DFT results

* BaTi2AlO6 (Cm): PBEsol+DMFT largest long-lived d-shell local moment in the paramagnetic state 0.986 μB, maximum equal-time d-shell moment 1.384 μB
* BiFeSbSc₃Ti₃ (P-6, no. 174): PBEsol+DMFT largest long-lived d-shell local moment in the paramagnetic state 0.659 μB, maximum equal-time d-shell moment 1.913 μB, quasiparticle mass enhancement 1.272
* Al₂Fe₉Si (P-3m1, no. 164): PBEsol+DMFT largest long-lived d-shell local moment in the paramagnetic state 1.461 μB, maximum equal-time d-shell moment 2.160 μB, quasiparticle mass enhancement 3.573
* FeRhNi4 (Amm2), +2% biaxial strain in the (001) plane, other dimensions held: PBEsol+DMFT largest long-lived d-shell local moment in the paramagnetic state 2.658 μB, maximum equal-time d-shell moment 2.855 μB
* AgCuMn₄Pt₂ (C222, no. 21), biaxial ε∥ = +1%, (001) plane: PBEsol+DMFT largest long-lived d-shell local moment in the paramagnetic state 3.721 μB, maximum equal-time d-shell moment 3.845 μB
* MoSe₆Zr₃ (R-3, no. 148): PBEsol+DMFT largest long-lived d-shell local moment in the paramagnetic state 1.449 μB, maximum equal-time d-shell moment 2.137 μB
* P₄Ti (Cmmm, no. 65): PBEsol+DMFT largest long-lived d-shell local moment in the paramagnetic state 0.212 μB, maximum equal-time d-shell moment 1.621 μB, quasiparticle mass enhancement 1.158
* Ni2GeS4 (Fd-3m), -1.5% biaxial strain in the (001) plane: PBEsol+DMFT largest long-lived d-shell local moment in the paramagnetic state 0.532 μB, maximum equal-time d-shell moment 1.170 μB, quasiparticle mass enhancement 1.983
* Ni₂PdTa (P4/mmm, no. 123), in the TaFeNi₂ lattice: PBEsol+DMFT largest long-lived d-shell local moment in the paramagnetic state 0.090 μB, maximum equal-time d-shell moment 1.012 μB, quasiparticle mass enhancement 1.120
* Fe₃Sn₂ (R-3m, no. 166), uniaxial strain ε = +3% along [0001]: PBEsol+DMFT largest long-lived d-shell local moment in the paramagnetic state 1.571 μB, maximum equal-time d-shell moment 2.207 μB, quasiparticle mass enhancement 3.901
* Al₅FeTi₄ (P4/mmm, no. 123): PBEsol+DMFT largest long-lived d-shell local moment in the paramagnetic state 0.332 μB, maximum equal-time d-shell moment 1.672 μB, quasiparticle mass enhancement 1.347
* MoSn2S4Se2 (C2/m), +2% biaxial strain in the (001) plane: PBEsol+DMFT largest long-lived d-shell local moment in the paramagnetic state 1.520 μB, maximum equal-time d-shell moment 2.238 μB
* Cl₃FeRb (Pm-3m, no. 221), uniaxial strain ε = -0.75% along [001]: PBEsol+DMFT largest long-lived d-shell local moment in the paramagnetic state 3.834 μB, maximum equal-time d-shell moment 3.855 μB
* IrCo4 (I4/m): PBEsol+DMFT largest long-lived d-shell local moment in the paramagnetic state 0.491 μB, maximum equal-time d-shell moment 1.559 μB, quasiparticle mass enhancement 1.781
* SSe₇Ti₂V₂ (P3m1, no. 156): PBEsol+DMFT largest long-lived d-shell local moment in the paramagnetic state 0.630 μB, maximum equal-time d-shell moment 1.880 μB, quasiparticle mass enhancement 1.623
* Cu₂S₄VZn (I-42m, no. 121), in the Cu₂ZnSnS₄ lattice: PBEsol+DMFT largest long-lived d-shell local moment in the paramagnetic state 1.319 μB, maximum equal-time d-shell moment 2.088 μB, quasiparticle mass enhancement 2.392
* Mn₂Ni₃ (R-3m, no. 166), biaxial ε∥ = -3.6%, (10-10) plane: PBEsol+DMFT largest long-lived d-shell local moment in the paramagnetic state 0.529 μB, maximum equal-time d-shell moment 2.096 μB, quasiparticle mass enhancement 1.736
* Fe2Ga2S5 (P-3m1): PBEsol+DMFT (remark: not the ground state) largest long-lived d-shell local moment in the paramagnetic state 3.774 μB, maximum equal-time d-shell moment 3.809 μB
* Co₄Sn (R-3m, no. 166): PBEsol+DMFT largest long-lived d-shell local moment in the paramagnetic state 1.216 μB, maximum equal-time d-shell moment 1.756 μB, quasiparticle mass enhancement 2.721
* Cr₅Se₂Te₆ (C2/m, no. 12): PBEsol+DMFT largest long-lived d-shell local moment in the paramagnetic state 3.182 μB, maximum equal-time d-shell moment 3.430 μB
* OsRuZr₈ (P-1, no. 2), uniaxial strain ε = -1.6% along [001]: PBEsol+DMFT largest long-lived d-shell local moment in the paramagnetic state 0.078 μB, maximum equal-time d-shell moment 1.481 μB, quasiparticle mass enhancement 1.008
* NiAgCuAl5 (P3m1): PBEsol+DMFT largest long-lived d-shell local moment in the paramagnetic state 0.008 μB, maximum equal-time d-shell moment 0.931 μB, quasiparticle mass enhancement 1.018
* CrCu₃Te₄ (P-43m, no. 215): PBEsol+DMFT largest long-lived d-shell local moment in the paramagnetic state 1.694 μB, maximum equal-time d-shell moment 2.620 μB, quasiparticle mass enhancement 2.739
* Mn3PtNi2 (Pmma): PBEsol+DMFT largest long-lived d-shell local moment in the paramagnetic state 3.728 μB, maximum equal-time d-shell moment 3.855 μB